Calculated properties

r²SCAN+rVV10 predicts that a periodic (001) heterostructure of alternating B1-phase MgO and BeO layers ((m, n) = (3, 1) cation planes, stress σ = 0, SG P21, apc ≤ bpc) (remark: this method missed its lab check; functionals give different space groups) has a soft-mode fraction of the ionic dielectric constant along a of 0.20 and a fractional soft-mode contribution to ε_ion along b of 0.43.

r²SCAN+rVV10 gives the perovskite phase of SrHfO3 (film orientation (001), biaxial strain 0%, space group Pnma (No. 62), pseudocubic frame with a ≤ b) (remark: this method missed its lab check; r2SCAN+rVV10 missed a lab check of how strain shifts anatase's soft mode) a soft-mode fraction of the ionic dielectric constant along a of 0.15 and a relative contribution of the soft mode to the lattice dielectric constant along c of 0.15.